Computed values

DFT (r2SCAN) gives the (210) surface of Zr3Si2 (P4/mbm) a work function φ of 3.7 eV.
DFT (r2SCAN) gives a (01-15) slab of Ti3Ni4Zn (#166) (no spin) a work function φ of 3.8 eV.
r2SCAN+rVV10 gives a (211) slab of Er2CuAl (#225) a work function φ of 3.5 eV.
r2SCAN+rVV10 gives a (10-2) slab of Sb3TeSe6 (#11) a work function φ of 4.4 eV.
DFT (r2SCAN) predicts that the (001) surface of Li2Sr2Nb3O10 (I4/mmm) has a work function φ of 2.5 eV.
DFT (r2SCAN) predicts that a (11-24) slab of NiAs-type CrSb (#194) has a work function φ of 4.5 eV.
DFT-LDA predicts that the (113) surface of Ni6InSi (P4/mmm) (no spin) has a work function φ of 5.0 eV.
DFT (r2SCAN) gives the (110) surface of Mn4Fe2Ga3 (I4/mmm) a work function φ of 4.3 eV.
DFT (r2SCAN) predicts that a (111) slab of FeAl6 (#63) (no spin) has a work function φ of 4.3 eV.
r2SCAN+D4 gives a (11-20) slab of BiZr4Te3 (#187) a work function φ of 3.9 eV.
DFT (r2SCAN) predicts that the (001) surface of Mn2Ga3 (I4/mmm) has a work function φ of 4.8 eV.
DFT (PBEsol) predicts that a (130) slab of Ti3GaC (#63) has a work function φ of 4.1 eV.
DFT (r2SCAN) predicts that a (10-10) slab of La2Pd6P3 (#189) has a work function φ of 3.3 eV.
DFT (r2SCAN) predicts that the (001) surface of ZrTiIr (Imma) has a work function φ of 3.5 eV.
DFT (r2SCAN) gives a (20-21) slab of Ba3CoN3 (#176) a work function φ of 1.9 eV.
DFT (r2SCAN) gives a (10-12) slab of SrMg2 Laves phase a work function φ of 2.7 eV.
DFT (r2SCAN) gives a (11-23) slab of Hf3N (#167) a work function φ of 4.0 eV.
DFT (r2SCAN) gives a (010) slab of TiCuAl (#38) a work function φ of 4.5 eV.
DFT (r2SCAN) gives the (111) surface of MgZr3N (Pm-3m) a work function φ of 4.2 eV.
DFT (r2SCAN) gives the (001) surface of MgPt2Al (P4/mmm) a work function φ of 2.8 eV.
r2SCAN+rVV10 gives a (110) slab of BaRhZn3 (#74) a work function φ of 3.1 eV.
r2SCAN+rVV10 predicts that a (10-10) slab of Sc2InTe (#194) has a work function φ of 3.5 eV.
r2SCAN+rVV10 gives a (221) slab of Ti2ReOs (#225) a work function φ of 4.2 eV.
DFT (r2SCAN) gives a (110) slab of Mg6Cu2In (#71) a work function φ of 3.8 eV.
DFT (r2SCAN) gives a (312) slab of Hf2Al (#140) a work function φ of 4.1 eV.
DFT (r2SCAN) predicts that a (2-1-12) slab of Ti4VGe3 (#162) has a work function φ of 4.0 eV.
DFT (r2SCAN) gives the (111) surface of Ti2Si3 (Fmmm) a work function φ of 4.3 eV.
DFT (r2SCAN) predicts that a (100) slab of Y3Ni2Zn9 (#71) (no spin) has a work function φ of 4.1 eV.
r2SCAN+rVV10 gives a (10-13) slab of Zr2NiAs2 (#194) (no spin) a work function φ of 4.2 eV.
DFT (r2SCAN) predicts that a (001) slab of Pd5TlSe (#123) has a work function φ of 5.4 eV.
DFT (r2SCAN) predicts that the (110) surface of Heusler Pd2HfAl (Fm-3m) has a work function φ of 4.2 eV.
r2SCAN+rVV10 gives a (20-1) slab of Sr2Pd2Sb (#15) a work function φ of 3.2 eV.